Calculated properties

- diffusion of the pair of substitutional O and a vacancy on N sites along the (0001) twin boundary in WC-type TaN: PBEsol (remark: not checked against measurements) E_seg relative to the same defect in bulk TaN (negative = bound) -1.88 eV